## Mo(CO)₃⁺ + C₂H₄ dissociation channel of isolated Mo(C₂H₄)(CO)₃⁺
ωB97M-V//ωB97X-D3(BJ) results
remark: not checked against measurements; far from the other functionals
E_diss at 0 K: 1.71 eV